Computed values

formula & symmetry & case & measured & theory & remark & result \\
\hline
In4NSb3 & Pmm2 & - & - & r²SCAN & - & reflectance at 589 nm 34.53 %; n(589 nm) 3.599; 589 nm extinction coefficient 0.917; n(193 nm) 0.966; 193 nm extinction coefficient 2.156 \\
intermetallic Pd$_{9}$InSn$_{2}$ & P4/mmm & - & - & MVS & - & reflectance at 589 nm 69.58 %; n(589 nm) 2.557; 589 nm extinction coefficient 4.579; n(193 nm) 1.343; 193 nm extinction coefficient 1.483 \\
calcium titanium lead oxide (CaTiPb$_{2}$O$_{6}$) & F$\bar{4}$3m & lattice fixed to that of CaZrPb$_{2}$O$_{6}$ & - & HSE06+BSE & - & reflectance at 589 nm 20.99 %; n(589 nm) 2.691 \\
cesium palladium cadmium bromide (Cs$_{2}$PdCdBr$_{6}$) & I4/mmm & - & - & r²SCAN & doubtful: two programs disagree under PBEsol & reflectance at 589 nm 18.76 % \\
Ir2NiCuAl6 & Amm2 & - & - & PBEsol & - & reflectance at 589 nm 45.05 %; n(589 nm) 3.182; 589 nm extinction coefficient 2.382; n(193 nm) 1.872; 193 nm extinction coefficient 2.532 \\
ordered Sn$_{0.25}$Ge$_{0.75}$Se & Pmmm & - & - & mBEEF & - & reflectance at 589 nm 67.33 %; n(589 nm) 5.495; 589 nm extinction coefficient 5.010; n(193 nm) 0.726; 193 nm extinction coefficient 1.370 \\
intermetallic RePd$_{6}$Au$_{2}$ & C2/m & biaxially strained by +1% in the (010) plane & - & r2SCAN-L & - & reflectance at 589 nm 68.72 %; n(589 nm) 2.855; 589 nm extinction coefficient 4.653; n(193 nm) 1.060; 193 nm extinction coefficient 1.648 \\
B$_{2}$CaLaNi$_{6}$Pt$_{2}$ & P6/mmm & biaxially strained by -2% in the (0001) plane & - & r²SCAN & - & reflectance at 589 nm 54.33 %; n(589 nm) 3.071; 589 nm extinction coefficient 3.213; n(193 nm) 1.339; 193 nm extinction coefficient 1.840 \\
TaS2 & R-3m & at 4 GPa & - & rev-vdW-DF2 & - & reflectance at 589 nm 34.82 %; n(589 nm) 1.552; 589 nm extinction coefficient 1.735; n(193 nm) 2.581; 193 nm extinction coefficient 2.295 \\
potassium chromium osmium oxide (KCrOsO$_{6}$) & P312 & - & - & PBEsol & doubtful & reflectance at 589 nm 18.32 %; n(589 nm) 2.406; 589 nm extinction coefficient 0.427; n(193 nm) 1.595; 193 nm extinction coefficient 0.725 \\
calcium iron platinum silicide (CaFePtSi$_{2}$) & I$\bar{4}$m2 & - & - & PBEsol & - & reflectance at 589 nm 45.65 %; n(589 nm) 2.731; 589 nm extinction coefficient 2.485; n(193 nm) 1.841; 193 nm extinction coefficient 1.872 \\
sodium copper selenide (NaCuSe) & Cmme & biaxially strained by -2% in the (001) plane & - & HSE06+BSE & - & reflectance at 589 nm 18.75 %; n(589 nm) 2.527 \\
indium niobium sulfide (InNbS$_{3}$) & P2$_{1}$/m & - & - & MS0 & - & reflectance at 589 nm 40.88 %; n(589 nm) 3.587; 589 nm extinction coefficient 1.797; n(193 nm) 1.507; 193 nm extinction coefficient 2.324 \\
intermetallic Zn$_{3}$Lu$_{4}$Ga & P4/mmm & - & - & PBEsol & - & reflectance at 589 nm 57.33 %; n(589 nm) 3.062; 589 nm extinction coefficient 3.494; n(193 nm) 1.539; 193 nm extinction coefficient 1.705 \\
trirutile Bi$_{2}$MgO$_{6}$ & - & - & - & rMS-RPBEl & - & reflectance at 589 nm 20.99 %; n(589 nm) 2.564; 589 nm extinction coefficient 0.528; n(193 nm) 1.904; 193 nm extinction coefficient 0.596 \\
calcium strontium copper oxide (Ca$_{2}$SrCuO$_{4}$) & Cmmm & - & - & r²SCAN & - & reflectance at 589 nm 7.269 %; n(589 nm) 1.734; 589 nm extinction coefficient 0.071; n(193 nm) 2.013; 193 nm extinction coefficient 0.817 \\
Al$_{2}$Ga$_{4}$N$_{5}$P & Cm & - & - & PBEsol & - & reflectance at 589 nm 22.39 %; n(589 nm) 2.788; 589 nm extinction coefficient 0.143; n(193 nm) 2.666; 193 nm extinction coefficient 1.986 \\
intermetallic Ta$_{2}$TiWCo$_{8}$ & P$\bar{4}$m2 & under 2 GPa & - & N12 & - & reflectance at 589 nm 59.97 %; n(589 nm) 3.068; 589 nm extinction coefficient 3.756; n(193 nm) 0.875; 193 nm extinction coefficient 2.445 \\
Hf3Nb3Ge2Si & P-62m & on the lattice of Ti3Nb3Ge2Si & - & PBEsol & - & reflectance at 589 nm 56.23 %; n(589 nm) 3.748; 589 nm extinction coefficient 3.422; n(193 nm) 1.457; 193 nm extinction coefficient 2.001 \\
CaFeO$_{6}$SnSr & F$\bar{4}$3m & - & - & r²SCAN & - & reflectance at 589 nm 17.54 %; n(589 nm) 2.164; 589 nm extinction coefficient 0.697; n(193 nm) 1.995; 193 nm extinction coefficient 0.690 \\
chromium nickel gallium carbide (Cr$_{4}$NiGaC$_{2}$) & P$\bar{6}$m2 & under uniaxial strain of +1.5% in the [11$\bar{2}$0] direction & - & PBEsol & - & reflectance at 589 nm 60.66 %; n(589 nm) 3.284; n(193 nm) 1.615; 193 nm extinction coefficient 2.860 \\
TiTaGaC & P-3m1 & - & - & PBEsol & - & reflectance at 589 nm 48.38 %; n(589 nm) 3.565; 589 nm extinction coefficient 2.605; n(193 nm) 1.734; 193 nm extinction coefficient 2.482 \\
zirconium tungsten silicide (Zr$_{2}$WSi$_{2}$) & P4/mbm & biaxially strained by +1.6% in the (001) plane & - & r²SCAN & - & reflectance at 589 nm 50.86 %; n(589 nm) 3.559; 589 nm extinction coefficient 2.861; n(193 nm) 2.319; 193 nm extinction coefficient 2.341 \\
indium hydride (In$_{5}$H$_{9}$) & I4mm & - & - & rev-vdW-DF2 & - & reflectance at 589 nm 41.02 %; n(589 nm) 1.933; 589 nm extinction coefficient 2.123; n(193 nm) 0.777; 193 nm extinction coefficient 1.550 \\
SnS & Amm2 & - & SnS (orthorhombic): refractive index 3.6 (single crystal, infrared, extrapolated to zero wavelength, excluding lattice and free-carrier parts, infrared reflection) & EV93 & - & reflectance at 589 nm 46.15 %; n(589 nm) 4.540; 589 nm extinction coefficient 1.740; n(193 nm) 1.342; 193 nm extinction coefficient 2.095 \\
As$_{6}$BIn$_{5}$ & Pm & biaxially strained by +2% in the (001) plane & - & r²SCAN & - & reflectance at 589 nm 37.22 %; n(589 nm) 3.735; 589 nm extinction coefficient 1.173; n(193 nm) 1.203; 193 nm extinction coefficient 2.435 \\
Ta2Zn & Fmmm & - & - & PBEsol & - & reflectance at 589 nm 54.58 %; n(589 nm) 3.010; 589 nm extinction coefficient 3.229; n(193 nm) 1.563; 193 nm extinction coefficient 2.592 \\
1T-platinum diselenide & - & - & - & PBEsol & - & reflectance at 589 nm 57.82 %; n(589 nm) 3.718; 589 nm extinction coefficient 3.605; n(193 nm) 1.617; 193 nm extinction coefficient 1.693 \\
CaPdMg6 & P4/mmm & - & - & rMGGAC & - & reflectance at 589 nm 76.18 %; n(589 nm) 0.952; 589 nm extinction coefficient 3.489; n(193 nm) 0.445; 193 nm extinction coefficient 1.305 \\
hafnium zirconium tantalum selenide (HfZrTaSe$_{6}$) & R3 & - & - & TPSS & - & reflectance at 589 nm 40.95 %; n(589 nm) 2.202; 589 nm extinction coefficient 2.160; n(193 nm) 1.779; 193 nm extinction coefficient 2.110 \\
intermetallic NiAg$_{8}$ & I4/mmm & strained +6.75% in shear between [001] and [100] & - & SG4 & - & reflectance at 589 nm 81.89 %; n(589 nm) 0.912; 589 nm extinction coefficient 4.059; n(193 nm) 0.974; 193 nm extinction coefficient 1.369 \\
tungsten molybdenum silicide (WMo$_{4}$Si$_{3}$) & I4/mcm & strained +0.75% in shear between [100] and [001] & - & PBEsol & - & reflectance at 589 nm 49.20 %; n(589 nm) 3.626; 589 nm extinction coefficient 2.675; n(193 nm) 2.336; 193 nm extinction coefficient 2.094 \\